According to r2SCAN, the (110) surface of Ru2GeP in P21/c has a surface energy γ of 1.8 J m-2.
According to r2SCAN+rVV10, a (1 0 3) slab of tetragonal Hf3SiO8 in I-42m, no. 121 has a surface energy γ of 1.9 J m-2.
According to r2SCAN, a (1 1 0) slab of cubic double perovskite Ba2ScTaO6 has a surface energy γ of 1.5 J m-2.
At the r2SCAN+rVV10 level, a (0 0 1) slab of orthorhombic CBr3F in Pnma, no. 62 shows a surface energy γ of 0.1 J m-2.
According to r2SCAN+D4, the (0001) surface of SiTe in R3m has a surface energy γ of 0.3 J m-2.
According to PBEsol, a (1 0 0) slab of orthorhombic MoO3 in Pbcn, no. 60 has a surface energy γ of 0.5 J m-2.
According to r2SCAN, a (3 1 0) slab of monoclinic Ba2Cu2S3 in C2/m, no. 12 has a surface energy γ of 0.3 J m-2.
According to r2SCAN, a (2 0 -1) slab of monoclinic Mn3CoB4 in Pm, no. 6 has a surface energy γ of 2.6 J m-2.
At the r2SCAN level, the (010) surface of Cr6O11 in P-1 shows a surface energy γ of 1.4 J m-2.
At the r2SCAN level, a (1 1 -1) slab of monoclinic Y2GeO5 in C2/c, no. 15 shows a surface energy γ of 1.2 J m-2.
At the r2SCAN+rVV10 level, a (1 5 2) slab of orthorhombic GaAl4Sb5 in Imm2, no. 44 shows a surface energy γ of 0.8 J m-2.
According to r2SCAN, a (1 1 0) slab of monoclinic Ag2MgGeO4 in Pc, no. 7 has a surface energy γ of 0.8 J m-2.